KCsAs2O4 (C2, monoclinic) / r2SCAN+D3(BJ) / directionally averaged hole effective mass (harmonic mean): 3.023 m_0
Ca4N2ClI (R-3m, rhombohedral), +1.2% biaxial strain in the (11-20) plane / HSE06 / average volume per atom: 21.3 Å3/atom
Fe-Pt-Ni compound FePt2Ni (P4/mmm, tetragonal), +1% biaxial strain in the (001) plane, other dimensions held / HSE03 / lowest zone-center optical phonon frequency (negative if imaginary): 102.6 cm-1
In4GaP2As3 (Imm2, orthorhombic) / PBEsol (remark: without LO-TO splitting) / highest-frequency Γ mode without LO–TO splitting: 321 cm-1
TiP2O6F2 (P-3m1, trigonal) / optB88-vdW (remark: doubtful: it includes the strain energy of another functional's geometry) / formation enthalpy: -2.74 eV/atom
yttrium silver germanide (Y2AgGe) (Amm2, orthorhombic), on the lattice of Y2AgSi / HSE03 / theoretical bandgap: 0.00 eV
calcium zinc platinum nitride (Ca2ZnPtN) (P4/mmm, tetragonal) / PET-OMat-S (machine-learned potential) / C44: 38.30 GPa / Poisson's ratio (Hill): 0.273 / speed of sound (longitudinal, polycrystalline): 4.418 km/s / aggregate shear-wave velocity V_S: 2.468 km/s / Debye temperature (elastic): 308.6 K
Pd-Al compound Pd3Al2 (I4/mmm, tetragonal) / vdW-DF-C09 (remark: doubtful: it includes the strain energy of another functional's geometry) / formation enthalpy: -0.81 eV/atom
Mg-Li compound MgLi5 (P-62m, hexagonal), on the lattice of MgSn5 / HSE06 (remark: without LO-TO splitting) / highest-frequency Γ mode without LO–TO splitting: 227 cm-1
B3AlP3As (Amm2, orthorhombic), at 1.5 GPa / GFN1-xTB (tight binding) / average volume per atom: 14.4 Å3/atom
In3AlP3Bi (Cm, monoclinic) / r2SCAN+D3(BJ) / formation enthalpy: -0.27 eV/atom
Y-Pd-Zn compound Y3PdZn2 (P-3m1, trigonal) / SOGGA / density of states N(E) averaged over approximately E_F ± 0.2 eV: 0.572 states/eV per atom